Simulation summary

Q: What does r²SCAN on r²SCAN+rVV10 geometries give for intact adsorbed ethylenediamine on (101) surface of α-cristobalite SiO2 with a single-silanol density of 4.9 nm⁻² (coverage 0.61 per nm²)?
A: The adsorbate-induced vacuum level shift relative to the adsorbate-free surface is -0.83 eV.

Task: estimate the r²SCAN on r²SCAN+rVV10 geometries result for reacted XeF2 (split into Xe (on Hf) and 2 × F (on Hf)) on pristine (001) facet of m-HfO2 (coverage 0.95 per nm²) (remark: the surface is metastable, as it has a lower form; other products may be lower).
Answer: adsorbate-induced vacuum level shift relative to the adsorbate-free surface 0.23 eV

Q: What does r²SCAN on r²SCAN+rVV10 geometries give for intact adsorbed trisilylamine on pristine (-111) facet of m-ZrO2 (coverage 0.75 per nm²) (remark: at best metastable, as a reacted form is lower)?
A: The adsorbate-induced vacuum level shift relative to the adsorbate-free surface is 0.23 eV.

Task: estimate the r²SCAN on r²SCAN+rVV10 geometries result for reacted atomic N (turned into NH (with H from the slab, on N)) on β-Si3N4(0001) with 6.0 NH2 and 6.0 NH per nm² (coverage 0.67 per nm²) (remark: other products may be lower).
Answer: adsorbate-induced vacuum level shift relative to the adsorbate-free surface 0.17 eV